We ran rSCAN on a 2D form of 2H-tungsten(IV) telluride (2 ML) and found that its computed smallest direct gap is 1.050 eV.
We ran r²SCAN on the (100) surface of Co2Si (space group Pnma) (9.8 Å film) and found that its net moment is 0.7 μB per atom.
We ran DFT-LDA on iridium replacing ruthenium (IrRu) in Ni1 Ru1 Si4 (space group P4/mmm) (1 out of 4) and found that its density of states within about 0.4 eV of the Fermi level is 0.313 states/eV per atom.
We ran DFT-LDA on α-elemental iron(110) (thickness t = 22.0 Å) (remark: doubtful: it includes the strain energy of another functional's geometry) and found that its surface energy is 3.1 J/m². In experiments on Fe (Im-3m), the mean surface energy is 2 J/m².